DFT results

Calculations on the etch step CHF3(g) → CHF (on 1 N) + 2 F (each on 1 Si), with the surface's Si-N parted (CHF3 breaking its C-F bond) on unpassivated β-Si$_{3}$N$_{4}$ (0001) surface (1.50 nm² cell) with r2SCAN+rVV10 (remark: not checked against measurements; the surface is metastable, as it has a lower form) yield an activation energy relative to the start of the reaction path of 0.17 eV, a ΔE‡ measured from the separated reactants of -0.78 eV and a backward activation energy E$_{a}$,b of 4.82 eV. Calculations on the reaction SiF4(g) → SiF3* + F* (dissociative adsorption) at the two atoms of one dimer (bare Si and bare Si) on otherwise passivated Si(001)-(2×1):Cl surface (2.36 nm² cell) with HSE06-D3(BJ)//r2SCAN+rVV10 with a ωB97M-V cluster correction (remark: r2SCAN+rVV10 missed its lab check on barriers) yield a reaction barrier with respect to the adsorbed initial state of 0.44 eV, an E(TS) − E(separated reactants) of 0.07 eV, a barrier ΔE‡ to the back reaction of 1.85 eV and an overall energy barrier (largest rise from any state to a subsequent one) of 0.44 eV. With HSE06-D3(BJ)//r2SCAN+rVV10, we obtain for the reaction O-H* + HfBr4 → O-HfBr3* + HBr (first ligand exchange) on α-cristobalite SiO2(101) with 4.9 single silanols per nm² (1.63 nm² cell) (remark: r2SCAN+rVV10 missed its lab check on barriers; a lower path may exist) an energy barrier measured from the adsorbed state of 0.67 eV, an apparent barrier referenced to separated reactants of -0.55 eV, a barrier for the back reaction out of an intermediate of 0.68 eV and an overall energy barrier including desorption (largest rise from any state to a later one) of 0.67 eV. Calculations on the reaction SiCl3* + H* → SiCl2* + HCl(g) (elimination from an adsorbed fragment; the group's Cl leaves with the other site's H, and its Si atom bonds to that site) at neighbouring atoms of two dimers in one row (Ge-SiCl3 and Ge-H) on otherwise H-covered Si(001)-2×1 (2.36 nm² cell) with HSE06-D3(BJ)//r2SCAN+rVV10 with a CCSD(T) cluster correction (remark: not checked against measurements) yield an E$_{act}$ of 3.26 eV and a barrier for the back reaction of the adsorbed products of 1.50 eV. Calculations on the reaction In (adatom) + Ga (top layer) → In (top layer) + Ga (adatom) (an adatom's exchange into the top layer) on clean GaN(11-20) (1.14 nm² cell) with r2SCAN+rVV10 (remark: not checked against measurements; its electronic state is in doubt) yield an E$_{act}$ of 2.19 eV and a ΔE‡_rev of 0.90 eV. With HSE06-D3(BJ)//r2SCAN+rVV10, we obtain for the reaction O-[C3H9Si]* + Hf(OtBu)4 → O-Hf(OtBu)3* + [C3H9Si]OtBu (Hf(OtBu)4 = tetrakis(tert-butoxo)hafnium) at a full inhibitor layer of (dimethylamino)trimethylsilane (bound by SiMe3(NMe2) + H* → SiC3H9* + C2H7N; 2.5 per nm²) on amorphous HfO2 with 6.7 OH per nm² (1.19 nm² cell) (remark: not checked against measurements; crowded by its periodic images; one patch of a glass that a learned potential made) a reaction barrier from the adsorbed state of 2.27 eV. With RPBE//r2SCAN+rVV10, we obtain for the reaction O-H* + O-GaMe2* → (O)2GaMe* + CH4 (later ligand exchange; following O-H* + GaMe3 → O-GaMe2* + CH4; the grafted Ga is bonded to two O of the surface) on amorphous InGaZnO$_{4}$ with 6.9 OH/nm² (1.16 nm² cell) (remark: r2SCAN+rVV10 missed its lab check on barriers; one patch of a glass that a learned potential made; other bonds change too) an E$_{act}$ of 1.31 eV, a barrier for the back reaction of the adsorbed products of 0.87 eV and an overall energy barrier including desorption (largest rise from any state to a later one) of 1.87 eV.